MVS gives Cr1 K1 O8 S2 (P-3, no. 147) a largest spin moment on one atom of 2.863 μB.

SCAN+rVV10 gives the point defect Bi_Si in O8 Si1 Sn6 (F-43m, no. 216) (substitution level 1/4) a largest spin moment on one atom of 0.024 μB.

HSE06 gives S4 Sn1 V1 (Imma, no. 74) a largest spin moment on one atom of 1.224 μB.

WC predicts that the (001) surface of MnTiF6 (Fm-3m) (15.8 Å film) has a largest spin moment on one atom of 4.449 μB.

PBEsol+U predicts that the (100) surface of Ba1 Co1 O8 Te2 (C2/m, no. 12) (thickness t = 8.5 Å) has a largest spin moment on one atom of 2.103 μB.

mBEEF predicts that Ta2VO6 (P42/mnm) (remark: not the ground state) has a largest spin moment on one atom of 2.504 μB.

HSE06+D3(BJ) predicts that the point defect P_S (site 4 of 4) in S8 Ta1 V2 W1 (P-6m2, no. 187) (substitution level 1/24) has a largest spin moment on one atom of 1.063 μB.

rVV10 gives a nanosheet of gadolinium tritelluride (Cmcm, no. 63) (number of layers: 1) a largest spin moment on one atom of 6.981 μB.